First-principles data

compound, space group, theory, bulk resistivity at room temperature [uOhm cm]
RuAgZn2, "Fm-3m, No. 225", PBEsol, 5.0